Formula, Case, Functional, Remark, Energy of the final state relative to the neutral site alone and HF in the gas [eV]
a regular Hf-O bond near the interface of amorphous HfO2 on monolayer WS2, "2.2 Å into the amorphous HfO2 from interface 1, total charge 0, reaction: Hf-O + HF → Hf-F + H-O", r2SCAN+rVV10, one path at one site in one model; not checked against measurements, -1.20